Computed values

We ran r2SCAN on an O atom (neighbours Zn at 1.98 Å (which has 4 O), Zn at 1.98 Å (5 O), In at 2.08 Å (4 O), Zn at 2.19 Å (4 O); 3.14 Å from the defect) at an O vacancy holding one H (charge -1; as H on metal; the missing O was bonded to 2 In and 1 Ga; nearest metals Ga at 1.6 Å, In at 2.1 Å, In at 2.7 Å, Ga at 3.5 Å and Ga at 3.6 Å) in a-InGaZnO₄ cooled at a rate of 270 × 10¹² K/s (remark: not checked against measurements; a learned potential made the glass; it may ionize in a larger cell; metals trap two of the electrons, and in HSE06 such forms are almost never as stable as charge +1; without the cell's charged background, about 0.2 eV higher per unit of positive charge; with the core hole its sign may differ) and found that its initial-state O 1s binding-energy shift (relative to its element's mean in the defect-free film) is -0.22 eV and its initial-state O 1s binding-energy shift (relative to the same atom without the defect) is 0.57 eV.